- TiSi2 (space group No. 63), interstitial phosphorus atom, other low-lying configuration, P substitutes for a kicked-out Si, 3 Si and 4 Ti nearest neighbours, Si sublattice distorted, 0.38 Å off nearest ideal Si site: RPBE on rescaled r²SCAN geometries (remark: not checked against measurements; the lowest interstitial has a host atom off its site, which may take a high barrier to reach) site energy relative to the r2SCAN minimum, P surrounded by 2 Si and 6 Ti with displaced host Si, ZPE-uncorrected 0.04 eV
- Ta2N (space group No. 162), interstitial helium atom, another low-energy site, He with 4 Ta and 1 N neighbors, 1.72 Å from the nearest ideal Ta lattice position: r2SCAN (remark: not checked against measurements) relative energy E_rel with respect to the site most favoured by r2SCAN (He with 3 Ta and 3 N neighbours, no zero-point correction) 0.10 eV
- Ta2C (space group No. 164), interstitial oxygen atom, another low-energy site, O with 6 Ta and 2 C neighbors, 2.17 Å from the nearest ideal Ta lattice position: RPBE on rescaled r²SCAN geometries (remark: not checked against measurements) E − E_ref (no ZPE, ref. = most stable site in r2SCAN, with O adjacent to 4 Ta) 0.12 eV
- VSi2 (space group No. 180), interstitial oxygen atom, another low-energy site, O with 2 Si and 2 V neighbors, 1.66 Å from the nearest ideal Si lattice position: r2SCAN (remark: not checked against measurements) relative energy E_rel with respect to the site most favoured by r2SCAN (O with 2 Si and 2 V neighbours, no zero-point correction) 0.13 eV
- TiAlN2 (space group No. 141), interstitial bromine atom, another low-energy site, Br kicks out an N and takes its site, Br next to 3 Al, 3 Ti and 11 N, host N displaced off lattice sites, 0.10 Å from the nearest ideal N site: r²SCAN+rVV10 on rescaled r²SCAN geometries (remark: not checked against measurements; the small cell strains the interstitial, raising its energy) energy relative to r2SCAN's most stable site (Br next to 3 Al, 3 Ti and 8 N, host N displaced off the lattice sites), without zero-point energy 0.06 eV
- TiAl (space group No. 123), interstitial helium atom, another low-energy site, He with 2 Ti and 2 Al neighbors, 1.57 Å from the nearest ideal Ti lattice position: RPBE on rescaled r²SCAN geometries (remark: not checked against measurements; run without spin, though r2SCAN would give the crystal moments) relative energy E_rel with respect to the site most favoured by r2SCAN (He with 1 Ti and 4 Al neighbours, no zero-point correction) 0.11 eV